{"compound": "amorphous gallium-zinc oxide (5:1 Ga:Zn)", "system": "Zn atom (neighbours O at 1.91, 2.00 and 2.08 Å; nearest metal Ga at 2.77 Å; 3.38 Å from the defect) at an O vacancy holding one H (charge 0; as H on metal; the missing O was bonded to 3 Ga; nearest metals Ga at 1.8 Å, Ga at 1.9 Å, Ga at 2.8 Å, Ga at 2.9 Å and Zn at 3.4 Å)", "method": "LAK on r²SCAN geometries", "remark": "a learned potential made the glass; the structure isn't a minimum in HSE06; this form is never the stable one in HSE06", "s-orbital spin population in the atom's PAW sphere [electrons]": 0.062, "on-site p spin magnetisation within the PAW radius [electrons]": 0.053, "d spin density integrated over the atom's PAW sphere [electrons]": 0.005}
{"compound": "amorphous indium-gallium oxide (3:1 In:Ga)", "system": "O atom (neighbours Ga at 1.89 Å (which has 3 O), In at 2.22 Å (5 O), In at 2.27 Å (6 O), In at 2.36 Å (5 O); 2.65 Å from the defect) at an O vacancy (charge +1; the missing O was bonded to 3 In and 1 Ga; nearest metals Ga at 1.8 Å, In at 2.3 Å, In at 2.4 Å, In at 3.2 Å and In at 3.7 Å)", "method": "DFT (r2SCAN)", "remark": "a learned potential made the glass; it may ionize in a larger cell; this form is never the stable one in HSE06", "s-orbital spin population in the atom's PAW sphere [electrons]": 0.009, "on-site p spin magnetisation within the PAW radius [electrons]": 0.054}